Simulation summary

[r2SCAN+U] KVO2Cl (space group P21/m, #11): formation energy = -2.3 eV per atom
[r²SCAN] Zr2Mo3Co (space group R-3m, #166): formation energy = -0.1 eV per atom
[r²SCAN] Hf2FeIr9 (space group P4/mmm): formation energy = -0.6 eV per atom
[r²SCAN] Ca2AgTaO6 (space group P21/m, #11): formation energy = -2.5 eV per atom
[r²SCAN] CaPt2Al5 (space group Immm): formation energy = -0.9 eV per atom
[r²SCAN] Mg4RhBi (space group C2/c, #15): formation energy = -0.3 eV per atom
[r²SCAN] NdZn11 (space group I41/amd, #141): formation energy = -0.3 eV per atom
[r2SCAN+U] LaTiSi2O7 (space group C2): formation energy = -3.3 eV per atom